Simulation summary

r2SCAN on r2SCAN+rVV10 geometries predicts that a surface Co atom (bonded to 9 Co, and to Cl of the adsorbate; 0.1 Å above the adsorbate-free surface's top heavy atom; one of 6 alike) beside reacted BCl3 (split into BCl (on Co) and 2 × Cl (on Co)) on Co(0001) (clean surface) (coverage = 1.19/nm2) (remark: other products may be lower) has an atoms-in-molecules (AIM) charge on Co in the ground state of 0.12 e, a final-state Bader charge of Co, including the core-hole charge of 0.00 e, an on-site spin magnetic moment μs of Co (ground state, no core hole) of 1.85 μB and a spin moment on the cobalt atom in the core-hole final state of 0.51 μB.
r2SCAN on r2SCAN+rVV10 geometries gives a surface Co atom (bonded to 7 Si, and to C of the adsorbate; 0.5 Å below the adsorbate-free surface's top heavy atom) beside intact adsorbed acetylacetone (enol) on clean Si-Co-Si trilayer-terminated CoSi2(111) (coverage = 0.91/nm2) an atoms-in-molecules (AIM) charge on Co in the ground state of -0.85 e and a final-state Bader charge of Co, including the core-hole charge of -0.63 e.